Computed values

crystal & symmetry & method & result \\
\hline
Ca₃GeO & Pnma, #62 & r²SCAN shifted to the HSE06 gap & calculated onset energy in excess of the band gap Eg 0.02 eV; direct absorption edge (α = 10 μm⁻¹) 1.29 eV; coefficient of direct absorption for 589 nm light 24 per μm; limiting efficiency of a 0.5-micrometre-thick solar cell based on the direct absorption spectrum 22.4 % \\
YAu₃In & Pmmn, #59 & r²SCAN & spectral width of the hyperbolic regime 0.00 eV; average interband dielectric loss factor ε″ over the 800–2500 nm band 55 \\
Li₂Cd₂TeO₆ & C2/m, #12 & r²SCAN & electron effective mass 0.39 m_e \\
ZrTi₂Si & Cmcm, #63 & r²SCAN & absolute value of eQV_zz/h at the titanium nucleus 10.3 MHz; Ti NQR frequency ν_NQR (highest line) 2.18 MHz; electric field gradient Vzz at Si -0.54 ×10²¹ V/m²; EFG asymmetry parameter η at the Si site 0.74 \\
CaIrZnGa & Amm2, #38 & r²SCAN & real dielectric function ε1(633 nm) -12; imaginary part of the relative permittivity at 633 nm 19 \\
La₆RhCl₁₁ & C2/m, #12 & r²SCAN+rVV10 shifted to the HSE06 gap & calculated onset energy in excess of the band gap Eg 0.19 eV; direct absorption edge (α = 10 μm⁻¹) 1.57 eV; coefficient of direct absorption for 589 nm light 15 per μm; limiting efficiency of a 0.5-micrometre-thick solar cell based on the direct absorption spectrum 28.0 % \\
Y₄ZnSeS₂ & P2/m, #10 & r²SCAN & imaginary part of the dielectric constant due to interband transitions at 3 eV 5.2; imaginary part of the dielectric constant due to interband transitions at 5 eV 4.8 \\
CuTi2S4 & R-3m & r²SCAN & normalized volume derivative of the magnetic moment, (V/M)(dM/dV) 1.33; bulk modulus (K) 98.6 GPa \\
Y₅Ru₄Rh & P4/mmm, #123 & r²SCAN & imaginary part of the dielectric constant due to interband transitions at 3 eV 9.8; imaginary part of the dielectric constant due to interband transitions at 5 eV 9.8 \\
CaGa2Al & Pnma & r²SCAN & plasma frequency 3.43 eV; rms band velocity at the Fermi level 6.04 ×10⁵ m/s; ρλ 27.5 ×10⁻¹⁶ Ω m²; ħω_p,min 1.90 eV; ωp,max 5.25 eV; ρλ along the most favorable axis 12.6 ×10⁻¹⁶ Ω m² \\
Pr6Fe13Pb & I4/mcm & r²SCAN & mean Pr Bader volume 25.9 Å³; mean Fe Bader volume 15.3 Å³; mean Pb Bader volume 43.6 Å³ \\
MnNiIr₂ & I4/mmm, #139 & r²SCAN & plasma frequency 4.99 eV; rms band velocity at the Fermi level 4.07 ×10⁵ m/s; ρλ 9.10 ×10⁻¹⁶ Ω m²; ħω_p,min 3.74 eV; ωp,max 5.50 eV; ρλ along the most favorable axis 7.81 ×10⁻¹⁶ Ω m² \\
GaVO₄ & I4̄, #82 & HSE & calculated minimum vertical gap between the valence and conduction bands 5.27 eV; calculated band gap including spin-orbit coupling 5.01 eV \\
CdSb₂O₆ & P3̄1m, #162 & r²SCAN & effective mass of holes in the a–b plane 14 m_e; hole mass parallel to the c-axis 1.9 m_e \\
Cs2Ag2SrI6 & C2/m & r²SCAN+rVV10 & E_hull 64 meV/atom; atomization energy per atom 2.92 eV atom⁻¹; D_calc 4.45 g cm⁻³; formation energy per atom including spin-orbit coupling -1.220 eV atom⁻¹ \\
PbN₂Cl₂ & C2/m, #12 & r²SCAN+rVV10 & density of states effective mass of holes 6.5 m_e; VB effective density of states at 300 K 4.2e+20 cm⁻³; energy separation between the two highest valence bands 1.08 eV \\